We ran r2SCAN+rVV10 shifted to the HSE06 gap on W₂MoSe₄S₂ (No. 156) and found that its calculated blueshift of the absorption onset from the bandgap is 0.76 eV, its E_onset (direct absorption, α = 10/μm) is 2.16 eV, its absorption coefficient at 589 nm from direct transitions is 8.7 per μm and its ideal PCE at 0.5 μm absorber thickness (direct transitions only) is 13.7 %.
When Ba₄P₂O (No. 107) is calculated with r2SCAN+rVV10 shifted to the HSE06 gap, the calculated blueshift of the absorption onset from the bandgap is 0.03 eV, the E_onset (direct absorption, α = 10/μm) is 2.41 eV, the absorption coefficient at 589 nm from direct transitions is 7.1 per μm and the ideal PCE at 0.5 μm absorber thickness (direct transitions only) is 31.3 %.